MgPb2SSe2 (Cmc21) / DD-r2SCANH / computed electronic band gap 1.99 eV
ZnCdSSe (P3m1, no. 156), -1.6% biaxial strain parallel to (0001) / r²SCAN / volume per atom 23.6 Å³ per atom
Ga3InSb3As (Pmm2, no. 25) / HSE / computed electronic band gap 0.22 eV
AgAu2TeSe3Cl (Cm) / HSE / computed Eg (direct) 1.742 eV
BaSrCdMoO6 (F-43m) / DD-PBE0 / computed electronic band gap 4.06 eV
PdTeO4 (C2/c, no. 15) / r²SCAN (remark: without LO-TO splitting) / maximum zone-center phonon frequency (no LO-TO splitting) 709 cm^-1
Zr3Te (zirconium telluride) (Pm-3n, no. 223) / PET-OMAD-S (machine-learned potential) / volume per atom 21.2 Å³ per atom
RhNiSi2 (rhodium nickel silicide) (P4mm, no. 99) / GGA-PBEsol / E_f -0.67 eV atom⁻¹